Computed values

formula  space group  functional  me*[001] [m₀]  effective electron mass in the b direction [m₀]  electron effective mass along the a axis [m₀]
orthorhombic CaSe₂O₅ (calcium diselenite)  Pbcn, No. 60  r2SCAN meta-GGA  0.89  1.7  1.9